DFT results

Li3SrNb4O12 [Im-3], neutral O vacancy, 40-atom cell by DFT-LDA → average DOS within approximately ±0.4 eV of the Fermi level 0.216 states/eV per atom
MgNiO₂ [Pmmm] by r²SCAN+rVV10 → highest spin moment of any atom 1.576 μ_B
CaYPd₆ [P4/mmm], neutral palladium vacancy (V_{Pd}) (next to 2 Ca, 8 Pd and 2 Y), 32-atom supercell by r2SCAN meta-GGA → mean radial displacement of the defect's first coordination shell (positive outward) -0.017 angstrom, maximum host-atom displacement 0.138 angstrom
Sc3Au2Ga4 [C2/m], (001) surface, 21.9 Å film by SG4 (remark: doubtful: it includes the strain energy of another functional's geometry) → surface energy per unit area 1.25 J/m2
NiAgCu2 [P4/mmm], neutral Cu vacancy, 32-atom cell by r2SCAN meta-GGA → average DOS within approximately ±0.4 eV of the Fermi level 0.716 states/eV per atom
RbLaTl₂Br₆ [R3], cesium-for-rubidium substitution (Cs_{Rb}), 1 out of 4 by HSE06 hybrid DFT (remark: doubtful: it includes the strain energy of another functional's geometry) → ΔE_sub -0.07 eV
cubic PdSe₂, calcium-for-palladium substitution (Ca_{Pd}), 1 out of 16 by r2SCAN meta-GGA → lattice constant a 6.283 angstrom, avg. dopant–NN distance (6 neighbors) 2.894 angstrom, change in average atomic volume 2.231 %
RbKCd₂As₂ [P4mm], barium-for-rubidium substitution (Ba_{Rb}), 1 out of 4 by HSE06 hybrid DFT → computed largest gap near EF 0.752 eV, computed energy of the lowest unoccupied state relative to the highest occupied state 0.000 eV
NiAs-type CoSb by PBEsol+DMFT → computed energy gap 0.00 eV
ordered AlP₀.₆As₀.₄ [C2] by HSE06 hybrid DFT → computed minimum direct band gap 2.608 eV, orientationally averaged effective hole mass (harmonic average) 0.311 m₀
SrMoO₄ [P2₁/c] by HISS → computed energy gap 6.66 eV
Ti₆CuTe₂ [P6̄2m], (101̄0) surface, d_slab = 12.2 Å by DFT (PBEsol) → vacuum work function 3.76 eV